Q: What does r²SCAN give for Sc8N5 (R-3m)?
A: The rms thermal displacement of Sc atoms parallel to c at 298 K is 0.065 Å, the rms displacement of Sc perpendicular to c at 298 K is 0.064 Å, the rms thermal displacement of N atoms parallel to c at 298 K is 0.074 Å and the rms displacement of N perpendicular to c at 298 K is 0.067 Å.

Q: What does r2SCAN+rVV10 give for Ca4BiSbO (I4mm)?
A: The rms thermal displacement of Ca atoms parallel to c at 298 K is 0.109 Å, the rms displacement of Ca perpendicular to c at 298 K is 0.097 Å, the rms thermal displacement of Bi atoms parallel to c at 298 K is 0.085 Å, the rms displacement of Bi perpendicular to c at 298 K is 0.094 Å, the rms thermal displacement of Sb atoms parallel to c at 298 K is 0.089 Å and the rms displacement of Sb perpendicular to c at 298 K is 0.092 Å.

Q: What does r²SCAN give for Y2GaSbO7 (Imma)?
A: The square root of the a-axis mean-square displacement of Sb at 298 K is 0.048 Å, the √⟨u_b²⟩ of Sb at 298 K is 0.049 Å, the rms thermal displacement of Sb atoms parallel to c at 298 K is 0.049 Å, the square root of the a-axis mean-square displacement of O at 298 K is 0.071 Å, the √⟨u_b²⟩ of O at 298 K is 0.074 Å and the rms thermal displacement of O atoms parallel to c at 298 K is 0.072 Å.

Task: estimate the r2SCAN+U result for perovskite YVO3 (Pnma).
Answer: square root of the a-axis mean-square displacement of Y at 298 K 0.061 Å, √⟨u_b²⟩ of Y at 298 K 0.069 Å, rms thermal displacement of Y atoms parallel to c at 298 K 0.067 Å, square root of the a-axis mean-square displacement of V at 298 K 0.056 Å, √⟨u_b²⟩ of V at 298 K 0.056 Å and rms thermal displacement of V atoms parallel to c at 298 K 0.058 Å

Task: estimate the r²SCAN result for K5Pr4Si4O16F (I-4).
Answer: rms thermal displacement of K atoms parallel to c at 298 K 0.103 Å, rms displacement of K perpendicular to c at 298 K 0.097 Å, rms thermal displacement of Pr atoms parallel to c at 298 K 0.076 Å, rms displacement of Pr perpendicular to c at 298 K 0.069 Å, rms thermal displacement of Si atoms parallel to c at 298 K 0.064 Å and rms displacement of Si perpendicular to c at 298 K 0.070 Å

Task: estimate the r²SCAN result for Ti2NbC (C2/m).
Answer: square root of the a-axis mean-square displacement of C at 298 K 0.065 Å, √⟨u_b²⟩ of C at 298 K 0.065 Å and rms thermal displacement of C atoms parallel to c at 298 K 0.080 Å

Task: estimate the r²SCAN result for Sm3BeCrS7 (P63).
Answer: rms thermal displacement of Sm atoms parallel to c at 298 K 0.091 Å, rms displacement of Sm perpendicular to c at 298 K 0.087 Å, rms thermal displacement of Be atoms parallel to c at 298 K 0.089 Å, rms displacement of Be perpendicular to c at 298 K 0.101 Å, rms thermal displacement of Cr atoms parallel to c at 298 K 0.075 Å and rms displacement of Cr perpendicular to c at 298 K 0.076 Å

Task: estimate the r²SCAN result for Zn4BeS5 (I-4m2).
Answer: rms thermal displacement of Zn atoms parallel to c at 298 K 0.097 Å, rms displacement of Zn perpendicular to c at 298 K 0.099 Å, rms thermal displacement of Be atoms parallel to c at 298 K 0.096 Å, rms displacement of Be perpendicular to c at 298 K 0.096 Å, rms thermal displacement of S atoms parallel to c at 298 K 0.084 Å and rms displacement of S perpendicular to c at 298 K 0.085 Å

Q: What does r²SCAN give for α-HoSF?
A: The rms thermal displacement of Ho atoms parallel to c at 298 K is 0.073 Å, the rms displacement of Ho perpendicular to c at 298 K is 0.066 Å, the rms thermal displacement of S atoms parallel to c at 298 K is 0.073 Å, the rms displacement of S perpendicular to c at 298 K is 0.071 Å, the rms thermal displacement of F atoms parallel to c at 298 K is 0.082 Å and the rms displacement of F perpendicular to c at 298 K is 0.088 Å.

Task: estimate the r²SCAN result for NaLiNb2Se4 (P-3m1).
Answer: rms thermal displacement of Se atoms parallel to c at 298 K 0.072 Å and rms displacement of Se perpendicular to c at 298 K 0.077 Å

Q: What does r²SCAN give for MgVO(AsO4) (P212121)?
A: The square root of the a-axis mean-square displacement of Mg at 298 K is 0.144 Å, the √⟨u_b²⟩ of Mg at 298 K is 0.119 Å, the rms thermal displacement of Mg atoms parallel to c at 298 K is 0.085 Å, the square root of the a-axis mean-square displacement of V at 298 K is 0.070 Å, the √⟨u_b²⟩ of V at 298 K is 0.083 Å and the rms thermal displacement of V atoms parallel to c at 298 K is 0.072 Å.

Task: estimate the r²SCAN result for Sr(OH)Br (C2/m).
Answer: square root of the a-axis mean-square displacement of H at 298 K 0.147 Å, √⟨u_b²⟩ of H at 298 K 0.244 Å, rms thermal displacement of H atoms parallel to c at 298 K 0.244 Å, square root of the a-axis mean-square displacement of Br at 298 K 0.129 Å, √⟨u_b²⟩ of Br at 298 K 0.154 Å and rms thermal displacement of Br atoms parallel to c at 298 K 0.143 Å

Q: What does r2SCAN+U give for NaCrSi2O6 pyroxene?
A: The square root of the a-axis mean-square displacement of Si at 298 K is 0.058 Å, the √⟨u_b²⟩ of Si at 298 K is 0.061 Å, the rms thermal displacement of Si atoms parallel to c at 298 K is 0.058 Å, the square root of the a-axis mean-square displacement of O at 298 K is 0.074 Å, the √⟨u_b²⟩ of O at 298 K is 0.079 Å and the rms thermal displacement of O atoms parallel to c at 298 K is 0.075 Å.

Task: estimate the r2SCAN+rVV10 result for Ca2YAgSe4 (P2/m).
Answer: square root of the a-axis mean-square displacement of Y at 298 K 0.091 Å, √⟨u_b²⟩ of Y at 298 K 0.086 Å, rms thermal displacement of Y atoms parallel to c at 298 K 0.105 Å, square root of the a-axis mean-square displacement of Se at 298 K 0.096 Å, √⟨u_b²⟩ of Se at 298 K 0.098 Å and rms thermal displacement of Se atoms parallel to c at 298 K 0.096 Å

Q: What does r²SCAN give for Pu2(CN2)3 (C2/m)?
A: The square root of the a-axis mean-square displacement of N at 298 K is 0.113 Å, the √⟨u_b²⟩ of N at 298 K is 0.120 Å and the rms thermal displacement of N atoms parallel to c at 298 K is 0.079 Å.

Task: estimate the r²SCAN result for larnite (Ca2SiO4).
Answer: square root of the a-axis mean-square displacement of O at 298 K 0.091 Å, √⟨u_b²⟩ of O at 298 K 0.089 Å and rms thermal displacement of O atoms parallel to c at 298 K 0.096 Å

Task: estimate the r²SCAN result for YP5 (P21/m).
Answer: square root of the a-axis mean-square displacement of Y at 298 K 0.088 Å, √⟨u_b²⟩ of Y at 298 K 0.076 Å, rms thermal displacement of Y atoms parallel to c at 298 K 0.075 Å, square root of the a-axis mean-square displacement of P at 298 K 0.086 Å, √⟨u_b²⟩ of P at 298 K 0.081 Å and rms thermal displacement of P atoms parallel to c at 298 K 0.082 Å

Task: estimate the r2SCAN+U result for natisite-type Li2VSiO5.
Answer: rms thermal displacement of O atoms parallel to c at 298 K 0.085 Å and rms displacement of O perpendicular to c at 298 K 0.096 Å

Q: What does r²SCAN give for ZnSiAsP (I212121)?
A: The square root of the a-axis mean-square displacement of As at 298 K is 0.080 Å, the √⟨u_b²⟩ of As at 298 K is 0.081 Å, the rms thermal displacement of As atoms parallel to c at 298 K is 0.080 Å, the square root of the a-axis mean-square displacement of P at 298 K is 0.080 Å, the √⟨u_b²⟩ of P at 298 K is 0.080 Å and the rms thermal displacement of P atoms parallel to c at 298 K is 0.081 Å.

Task: estimate the r2SCAN+U result for FePtSbO6 (P-31c).
Answer: rms thermal displacement of O atoms parallel to c at 298 K 0.072 Å and rms displacement of O perpendicular to c at 298 K 0.067 Å

Task: estimate the r2SCAN+rVV10 result for La2Te2S (Cmc21).
Answer: square root of the a-axis mean-square displacement of S at 298 K 0.094 Å, √⟨u_b²⟩ of S at 298 K 0.100 Å and rms thermal displacement of S atoms parallel to c at 298 K 0.104 Å

Q: What does r²SCAN give for SrZrSi2O7 (P21/c)?
A: The square root of the a-axis mean-square displacement of Si at 298 K is 0.066 Å, the √⟨u_b²⟩ of Si at 298 K is 0.072 Å, the rms thermal displacement of Si atoms parallel to c at 298 K is 0.066 Å, the square root of the a-axis mean-square displacement of O at 298 K is 0.094 Å, the √⟨u_b²⟩ of O at 298 K is 0.093 Å and the rms thermal displacement of O atoms parallel to c at 298 K is 0.089 Å.

Q: What does r²SCAN give for YMoB4 (Pbam)?
A: The square root of the a-axis mean-square displacement of Y at 298 K is 0.053 Å, the √⟨u_b²⟩ of Y at 298 K is 0.053 Å, the rms thermal displacement of Y atoms parallel to c at 298 K is 0.052 Å, the square root of the a-axis mean-square displacement of Mo at 298 K is 0.043 Å, the √⟨u_b²⟩ of Mo at 298 K is 0.042 Å and the rms thermal displacement of Mo atoms parallel to c at 298 K is 0.044 Å.

Task: estimate the r²SCAN result for Ba2CuO3 (Immm).
Answer: square root of the a-axis mean-square displacement of O at 298 K 0.108 Å, √⟨u_b²⟩ of O at 298 K 0.093 Å and rms thermal displacement of O atoms parallel to c at 298 K 0.088 Å